| Crystal | Symmetry | Method | Remark | Magnetic moment per atom [μB/atom] |
|---|---|---|---|---|
| orthorhombic WLuB$_4$ | Pbam | r2SCAN | - | 0.00 |
| LiCa2C6S2 | R3m | PBEsol | - | 0.00 |
| orthorhombic V$_3$SrO$_9$ | C222$_1$ | r2SCAN | the magnetic order is undecided | 0.08 |
| cubic BiTl | Pm$\bar{3}$m | r2SCAN+rVV10 | - | 0.00 |
| triclinic Re$_4$AsS$_8$Br$_2$ | P$\bar{1}$ | r2SCAN+rVV10 | - | 0.00 |
| orthorhombic AlScMgO$_4$ | Imma | r2SCAN | - | 0.00 |
| cubic Be$_6$GeSi$_4$O$_{12}$ | I$\bar{4}$3m | r2SCAN | - | 0.00 |
| SrNiC2 | P41 | r2SCAN | - | 0.00 |
| orthorhombic Ga$_2$Pt$_3$Sb | Cmcm | r2SCAN+rVV10 | - | 0.00 |
| orthorhombic SnAsP | Pbam | r2SCAN+rVV10 | - | 0.00 |
| trigonal Re$_3$MoB$_4$ | P3m1 | r2SCAN | - | 0.00 |
| cubic Fe$_3$Mn | Fm$\bar{3}$m | r2SCAN | - | 2.92 |